crystal	space group	case	theory	remark	result
amorphous BN (sp²-bonded) containing one interstitial Sb atom	-	charge q = -1, E_F − E_VBM = E_g/2, mean of the per-cell minimum-energy sites	PBEsol on r²SCAN geometries	not checked against measurements; the glass is a bond-switching model; the guest binds to a flaw of the glass in some cells; an electronic state is unsure; the glass settled further in some cells	solution energy (against bulk Sb) 1.23 eV; solution energy (against a free Sb atom) -1.87 eV
Mo(CO)6/α-cristobalite SiO2(101) with 4.9 F nm⁻²	-	not dissociated, surface concentration 0.61E14 cm-2	r²SCAN+rVV10	not checked against measurements	adsorption energy (negative if bound) -0.53 eV
monoclinic ZrO2	P21/c	La on Zr's site next to Sc on Zr's site, charge -1, spin 1/2, about C1 symmetry, nucleus: Sc with 7 O at 2.03 to 2.66 Å, part of the defect, 2.04 Å from the atom with the most spin	DD-PBE0 on HSE06 geometries	transition-metal guests' couplings missed their lab check; this charge is never the stable one	isotropic ⁴⁵Sc hyperfine coupling a -10.9 MHz; axial ⁴⁵Sc hyperfine coupling b (A∥ = a + 2b) 0.89 MHz
the reaction SiH3CH3* → CH3* + SiH3* on Si-terminated TaSi2(10-12) precovered with 6.5 I per nm²	-	1.53 nm² cell	r²SCAN+rVV10//rev-vdW-DF2	the same calculation in rev-vdW-DF2 missed its lab check on clean surfaces' barriers; the surface itself rearranges; the layer rearranges into a higher form than its reference, and a lower one may exist; an adsorbed state may be short-lived; the barrier may be far too high, as the path may not begin at the reactant's lowest pose; the search may have missed a lower arrangement of the layer; only an estimate, as no saddle converged	reverse activation barrier from the separately adsorbed products 0.53 eV
W (tungsten)	#229	ordered Sn-for-W substitution (1 per 16 W sites), W15Sn cell in Pm-3m, no net charge, uniaxial-stress tension in [100], other stress components zero	DFT (r2SCAN)	-	distance between the W-W neighbours that the load stretches most (at 12.5% tensile strain) 3.705 Å; distance between the W-W neighbours that the load stretches most (at 15% tensile strain) 3.799 Å; distance between the W-W neighbours that the load stretches most (at 17.5% tensile strain) 3.894 Å; distance between the W-W neighbours that the load stretches most (at 20% tensile strain) 3.938 Å
amorphous Ga-Zn-O with Ga:Zn = 1:1	-	Zn atom (bonded to 6 O; 3.73 Å from the defect) at an O vacancy holding one H (charge -1; as H on metal; the missing O was bonded to 2 Ga and 2 Zn; nearest metals Ga at 1.1 Å, Ga at 1.7 Å, Zn at 2.3 Å, Zn at 2.4 Å and Zn at 3.5 Å)	DFT (r2SCAN)	not checked against measurements; a learned potential made the glass; metals trap two of the electrons; without the cell's charged background, about 0.2 eV higher per unit of positive charge; with the core hole its sign may differ	initial-state Zn 1s binding-energy shift (relative to its element's mean in the defect-free film) -0.51 eV; initial-state Zn 1s binding-energy shift (relative to the same atom without the defect) 0.12 eV
aqueous cleavage of the Si-Si bond of SiF-Si at a corner of a ten-atom cage cut from silicon and capped with H, as on a (111) face (a cluster model of silicon) by acid hydrolysis with H3O⁺	-	microsolvated by 3 extra waters, 1 mol/L etchant, associative route	ωB97M-V/SMD//B3LYP-D4	this method missed its lab check; a structure keeps a stray imaginary mode; probably too high, as the hydronium must stay beside the bond	Gibbs energy of the reactant complex relative to the separated reactants (25 °C) 36.0 kJ/mol
cubic Rh (metallic rhodium)	#225	pair formed by an off-center F_Rh substitutional defect and an interstitial C atom, 108-site supercell, C–F distance 3.75 Å, no shared host neighbors, C coordinated by 6 Rh and F by 3 Rh	PBEsol on rescaled r²SCAN geometries	not checked against measurements; may include binding to the vacancy beside F	binding energy (positive if they attract) 0.287 eV